Calculations on RbNaNiF4 (space group I4mm) with SevenNet-0 (machine-learned potential) yield a V/N of 16.2 A^3/atom.